Calculated properties

PBE0-D3(BJ) gives the gas-phase reaction Ge(OiPr)4 + H2O → Ge(OH)(OiPr)3 + iPrOH (remark: not checked against measurements; the barrier from the reactants' complex may be much higher) a one-step activation enthalpy at 298 K relative to the separated reactants of 49.4 kJ mol⁻¹ and an activation entropy at 298 K and 1 bar for a single step, relative to separated reactants of -167 J/(mol K).